When a 2-atom Nb cluster on Si(111), with one CH3 on each top Si atom (lowest form found, unreacted with the surface) is calculated with rev-vdW-DF2 (remark: the same calculation in r2SCAN+rVV10 missed its lab check; rests on an intact structure that is metastable against reacting with the surface; the program warned about an electronic state), the per-atom atomization energy of the supported cluster, to free atoms and the bare surface is 2.78 eV.
We ran DFT-PBEsol on a 5-atom Nb cluster on Mo(110) (lowest form found, unreacted with the surface) (remark: the same calculation in r2SCAN+rVV10 missed its lab check; the program warned about an electronic state) and found that its per-atom atomization energy of the supported cluster, to free atoms and the bare surface is 7.43 eV.
When a 3-atom niobium cluster on the bare (0001) face of β-Si3N4 (best structure from the search, no reaction with the substrate) is calculated with rev-vdW-DF2 (remark: the same calculation in r2SCAN+rVV10 missed its lab check; a much lower form may have been missed; the program warned about an electronic state; the surface is metastable, as it has a lower form), the per-atom atomization energy of the supported cluster, to free atoms and the bare surface is 7.05 eV.
We ran rev-vdW-DF2 on 2-atom Mn cluster on a free-standing MoS2 monolayer with 1/16 of the top-layer S atoms removed (best structure from the search, no reaction with the substrate) (remark: the same calculation in r2SCAN+rVV10 missed its lab check; the flat form isn't level) and found that its per-atom atomization energy of the supported cluster, to free atoms and the bare surface is 2.50 eV.